orthorhombic Pd-Au compound Pd4Au5 (space group Immm, no. 71), (010) face, t_film = 8.5 Å by PBEsol → density of states within about 0.2 eV of the Fermi level 0.879 states/eV per atom
tetragonal Pd-Ni-Sn compound Pd9NiSn2 (space group P4/mmm, no. 123) by PET-OMat-S (machine-learned potential) (remark: not the ground state) → shear modulus (Hill average) 45.84 GPa, Young's modulus (Hill average) 124.9 GPa, elastic constant C11 188.6 GPa, elastic constant C12 129.4 GPa, elastic constant C13 134.4 GPa, elastic constant C33 186.1 GPa
Na9TaV2Te12 (space group P3m1) by v2-sregTM → calculated band gap 0.45 eV
KTlCu2Cl4 (space group I222), (010) surface, 18.4 Å film by HSE06 → calculated band gap 4.08 eV